First-principles data

* wurtzite GaN (space group P63mc), interstitial H, charge -1, C3v symmetry: RPBE at r2SCAN's lattice mean distance from H to 3 Ga neighbours (for the defect's H) 1.841 Å